[r2SCAN ΔSCF] 2H-molybdenum(IV) sulfide, Cl–C complex (Cl_S–C_S), 2H polytype, at the measured lattice, charge +1, atom: Mo with 1 C at 2.01 Å, 4 S at 2.40 to 2.41 Å and 1 Cl at 2.52 Å, 2.0 Å from the defect (remark: such values missed their lab check, which had only other elements): Mo 3d core-level binding energy shift from the defect-free crystal = 0.37 eV, initial-state contribution to the Mo 3d core-level shift relative to the perfect crystal = 0.38 eV, final-state term of the Mo 3d CLS (referenced to the defect-free bulk) = -0.01 eV